ThSbSe in P4/nmm, no. 129, 121Sb Mössbauer spectroscopy; r2SCAN+rVV10; isomer shift against InSb (Sb) -0.52 mm/s; quadrupole coupling (Sb) 11.81 mm/s; field gradient Vzz (Sb) -26.9 ×10²¹ V/m²; field gradient's asymmetry (Sb) 0.00
Ag3CuSb3Se8 in R-3m, no. 166, 121Sb Mössbauer spectroscopy; r²SCAN; isomer shift against InSb (Sb) -5.63 mm/s; quadrupole coupling (Sb) -1.88 mm/s; field gradient Vzz (Sb) 4.28 ×10²¹ V/m²; field gradient's asymmetry (Sb) 0.23
TiNb2Sb in Ama2, no. 40, 121Sb Mössbauer spectroscopy; r²SCAN; isomer shift against InSb (Sb) 3.21 mm/s; quadrupole coupling (Sb) -0.29 mm/s; field gradient Vzz (Sb) 0.67 ×10²¹ V/m²; field gradient's asymmetry (Sb) 0.36
Ti5In2Sb in I4/mmm, no. 139, 121Sb Mössbauer spectroscopy; r²SCAN; isomer shift against InSb (Sb) 3.11 mm/s; quadrupole coupling (Sb) 0.47 mm/s; field gradient Vzz (Sb) -1.08 ×10²¹ V/m²; field gradient's asymmetry (Sb) 0.00
CsSbTe2 in P21/c, no. 14, 121Sb Mössbauer spectroscopy; r2SCAN+rVV10; isomer shift against InSb (Sb) -4.22 mm/s; quadrupole coupling (Sb) 7.12 mm/s; field gradient Vzz (Sb) -16.2 ×10²¹ V/m²; field gradient's asymmetry (Sb) 0.77
Rb3SbAt in C2/m, no. 12, 121Sb Mössbauer spectroscopy; r2SCAN+rVV10; isomer shift against InSb (Sb) 0.58 mm/s; quadrupole coupling (Sb) -19.24 mm/s; field gradient Vzz (Sb) 43.9 ×10²¹ V/m²; field gradient's asymmetry (Sb) 0.04
Li4FeSbO6 in C2, 121Sb Mössbauer spectrum; r²SCAN; isomer shift against InSb (Sb) 7.93 mm/s; quadrupole coupling (Sb) 0.71 mm/s; field gradient Vzz (Sb) -1.62 ×10²¹ V/m²; field gradient's asymmetry (Sb) 0.65
Ti3Sb in I4/mcm, no. 140, 121Sb Mössbauer spectroscopy; r²SCAN; isomer shift against InSb (Sb) 2.08 mm/s; quadrupole coupling (Sb) 5.55 mm/s; field gradient Vzz (Sb) -12.7 ×10²¹ V/m²; field gradient's asymmetry (Sb) 0.88
La2Rh4Ge3Sb in P-4m2, no. 115, 121Sb Mössbauer spectroscopy; r²SCAN; isomer shift against InSb (Sb) 1.75 mm/s; quadrupole coupling (Sb) 7.36 mm/s; field gradient Vzz (Sb) -16.8 ×10²¹ V/m²; field gradient's asymmetry (Sb) 0.00
Sr2AgSbO6 in P21/c, no. 14, 121Sb Mössbauer spectroscopy; r²SCAN; isomer shift against InSb (Sb) 7.59 mm/s; quadrupole coupling (Sb) 7.37 mm/s; field gradient Vzz (Sb) -16.8 ×10²¹ V/m²; field gradient's asymmetry (Sb) 0.10
Ba2Pd5Sb4 in Fmmm, no. 69, 121Sb Mössbauer spectroscopy; r2SCAN+rVV10; isomer shift against InSb (Sb) 0.86 mm/s; quadrupole coupling (Sb) -4.39 mm/s; field gradient Vzz (Sb) 10.0 ×10²¹ V/m²; field gradient's asymmetry (Sb) 0.90
LaPdSbO6 in P312, 121Sb Mössbauer spectrum; r²SCAN; isomer shift against InSb (Sb) 7.36 mm/s; quadrupole coupling (Sb) -2.10 mm/s; field gradient Vzz (Sb) 4.80 ×10²¹ V/m²; field gradient's asymmetry (Sb) 0.00